crystal & space group & case & theory & remark & result \\
\hline
PdSe2 & P21/c & Cl on Se's site, in the growth that favours it most & r2SCAN+rVV10 with HSE06 band edges & further charges may be stable & charge-state +1 formation energy (EF at the VB maximum) 1.83 eV; charge-state 0 formation energy (EF at the VB maximum) 1.18 eV; charge-state -1 formation energy (EF at the VB maximum) 1.89 eV \\
α-ZnP2 & #96 & Ge(P) center, 8b site (0.18, 0.7, 0.44), under growth conditions most favorable to the defect & r2SCAN with HSE06 band edges & - & charge-state +1 formation energy (EF at the VB maximum) 0.87 eV; charge-state 0 formation energy (EF at the VB maximum) 1.22 eV; charge-state -1 formation energy (EF at the VB maximum) 2.08 eV \\
Rb3AuGe4 & #59 & H(i) center, optimal growth conditions for forming the defect & r2SCAN with HSE06 band edges & further charges may be stable & charge-state +1 formation energy (EF at the VB maximum) 0.67 eV; charge-state -1 formation energy (EF at the VB maximum) 2.31 eV \\
Cu2Ga2Se3S & #5 & Se(S) center, optimal growth conditions for forming the defect & r2SCAN with HSE06 band edges & - & charge-state 0 formation energy (EF at the VB maximum) -0.03 eV \\